crystal	space group	system	method	remark	result
low-density non-crystalline InGaZnO₄ (mass density 5.24 g/cm³)	-	H atom (neighbours Ga at 1.64 Å (which has 3 O), Ga at 1.84 Å (3 O); nearest O at 2.65 and 2.74 Å) at an O vacancy holding one H (charge 0; as H on metal; the missing O was bonded to 2 Ga and 1 Zn; nearest metals Ga at 1.8 Å, Ga at 1.8 Å, In at 3.0 Å, Zn at 3.1 Å and Zn at 4.0 Å)	r2SCAN	not checked against measurements; a learned potential made the glass; this form is never the stable one in HSE06	isotropic ¹H hyperfine coupling 28.4 MHz; principal ¹H hyperfine value (smallest in size) 25.5 MHz; principal ¹H hyperfine value (middle in size) 26.6 MHz; principal ¹H hyperfine value (largest in size) 33.0 MHz
alpha-alumina	R3̄c, #167	gallium-gallium pair (Ga_Al–Ga_Al), charge -1, spin 1/2, about C1 symmetry, nucleus: Ga with 6 O at 1.86 to 2.12 Å, part of the defect, 2.85 Å from the atom with the most spin	PBEsol on HSE06 geometries	this charge is never the stable one; the isotropic part lacks core polarization	isotropic ⁶⁹Ga hyperfine coupling a 91.9 MHz; axial ⁶⁹Ga hyperfine coupling b (A∥ = a + 2b) -0.17 MHz